FeNi2 in I4/mmm | DFT (PBE) | average volume per atom: 11.2 Å^3/atom
GaInN2 in R-3m, (10-10) surface, 5.4 Å film | HSE06 hybrid DFT | electron affinity χ: 4.60 eV
BiSb3Te6 in Pm, sheet, 2 layers | PBEsol+D3(BJ) | electron affinity χ: 4.41 eV
Al2As4Ga3P in Cm | DFT-LDA | average distance d_avg from P to the 4 nearest atoms: 2.362 Å | average distance d_avg from As to the 4 nearest atoms: 2.432 Å
CrSn2, slab model of the (0001) surface, ca. 7 Å thick | DFT (PBE) | near-Fermi-level density of states (DOS, window half-width ≈ 0.2 eV): 0.746 states/eV per atom | highest spin magnetic moment among all atomic sites: 3.501 μ_B
Ca2SnO4 in Pbam, (010) surface, 4.8 Å film | DFT (PBEsol) | ionization potential (IP): 4.78 eV
ordered Zr0.25Ti1.75N in Amm2, (0 1 0) face, film thickness 3.5 Å | DFT (PBE) | surface energy σ: 2.23 J/m²
ordered InAs0.4Sb0.6 in R3m, (11-20) face, film thickness 4.5 Å | r2SCAN meta-GGA | ⟨dNN⟩: 2.695 Å | extent of the slab's atomic coordinates along the surface normal: 3.096 Å | minimum interatomic distance: 2.592 Å
Ge3Si3N8 in P-6, neutral Si-on-Ge antisite, 42-atom cell | HSE06@PBE | theoretical widest DOS gap near the Fermi level EF: 4.785 eV | theoretical highest occupied to lowest unoccupied eigenvalue gap: 4.785 eV
Ag2O24P6TeTi3 in R3, point defect V_{P}⁰ (site 2 of 2), calculated in a cell of 36 atoms | r2SCAN meta-GGA | cell spin magnetic moment: 1 μ_B | highest spin magnetic moment among all atomic sites: 0.360 μ_B
zincblende gallium monoarsenide, (1 1 0) face, film thickness 18.3 Å | MACE-MPA-0 (machine-learned potential) | surface energy σ: 0.57 J/m² [expt.: surface energy 0.73 J/m² (single crystal, (110) face, indentation bend fracture)]
BiNaSeTe in R3m | DFT (PBE) | cell length a: 4.366 Å | c lattice constant: 22.21 Å
NiRe3 in P63/mmc, (0001) face, film thickness 6.6 Å | DFT (PBE) | near-Fermi-level density of states (DOS, window half-width ≈ 0.2 eV): 0.984 states/eV per atom
AsNaSr in P-62m, (10-10) face, film thickness 6.7 Å | PBE0@PBE | ionization potential (IP): 3.68 eV
Nb2S5 in C2, (1 0 0) face, film thickness 19.5 Å | optB86b-vdW | ionization potential (IP): 6.38 eV
SSeW, nanosheet | DFT (PBE) | cell length a: 3.251 Å | thickness between the outermost atoms: 3.253 Å